compound, symmetry, system, functional, remark, energy relative to the most stable terrace site [eV]
Al, Fm-3m, "atomic Cl adsorbate on the (111)-oriented surface, Cl adsorption midway between close-packed steps (type B, triangular microfacet), 2-fold coordinated by terrace Al, Cl–Cl spacing 8.5 Å in the step direction, unreconstructed vicinal (332) with 13.1 Å terraces", r2SCAN+rVV10 on rescaled PBEsol geometries, not checked against measurements, 0.15
Ru, P6_3/mmc, "atomic Br adsorbate on the (0001)-oriented surface, hcp-site Br halfway across the terrace, with 3 Br–Ru bonds to terrace atoms, one Br for every 8.1 Å of step, close-packed, square-faceted A step on unreconstructed vicinal (01-19) with alternating A and B steps an average of 10.5 Å apart", DFT-PBEsol, not checked against measurements, 0.08